Computed values

[PET-OMat-S+D3(BJ) (machine-learned potential)] InAl4P5 (I-4m2), Cd substituting for In, 1 in 5: substitution energy = 0.7 eV
[r²SCAN] WMo2Al (P4_2/mmc): density of states within about 0.4 eV of the Fermi energy = 0.408 states/eV per atom
[rev-vdW-DF2] KGeTe3 (P-1), Sr atom occupying a K lattice site, 1-in-6 replacement: computed largest energy gap near the Fermi level = 0.679 eV, computed electronic gap between occupied and empty levels = 0.000 eV
[r²SCAN] Mo2Cr (P-3m1), (0001) face, 7.9 Å thick film: work function φ = 3.9 eV
[HSE06] Y3Co2Al9 (Immm), neutral Al vacancy (10-fold site), 28-atom cell, from the pure elements (remark: doubtful: it includes the strain energy of another functional's geometry): E_form = 1.9 eV
[PET-OMat-S+D3(BJ) (machine-learned potential)] PbZnSeTe (P3m1), sheet, 1 layer: enthalpy of formation = -0.2 eV atom⁻¹
[HSE06] Pb2MoO5 (C2/m), F atom occupying an O lattice site (site 3 of 4), 1-in-20 replacement (remark: doubtful: two programs disagree under PBEsol): max. atomic spin moment ms = 0.443 μB
[MACE-MPA-0 (machine-learned potential)] Nb4CuGaC2 (P-6m2), (11-20) face, 6.2 Å thick film: specific surface energy = 2.0 J m-2
[r²SCAN] Ba2Ag6In (P-3m1): volume = 25 Å^3/atom
[PBEsol+SOC] ErCuPb (P6_3mc): net magnetization = 0.8 μ_B/atom
[r²SCAN] Cs2Br2ClF3 (P3m1): volume = 35 Å^3/atom
[LDA] Ir2PtNiAl4 (P4mm), neutral antisite Ni on the Ir sublattice (8-fold site), periodic cell with 32 atoms: density of states within about 0.4 eV of the Fermi energy = 0.317 states/eV per atom
[PBEsol] Cs2PdAuO4 (Amm2): density of states within about 0.4 eV of the Fermi energy = 0.555 states/eV per atom
[PBEsol] Sc3GeN2 (P6_3/mmc), C atom occupying a N lattice site, 1-in-12 replacement: substitution energy = 2.8 eV
[HSE06] Cd4HgS3Te2 (Cm), Se atom occupying a Te lattice site (next to 2 Cd and 2 Hg), 1-in-6 replacement (remark: doubtful: it includes the strain energy of another functional's geometry): substitution energy = -0.3 eV
[r2SCAN+D3(BJ)] BiTeCl (P6_3mc), two-dimensional structure, 2 monolayers: avg. NN distance rNN = 2.968 Å, out-of-plane distance between the outermost atoms = 9.728 Å, avg. interlayer spacing = 6.365 Å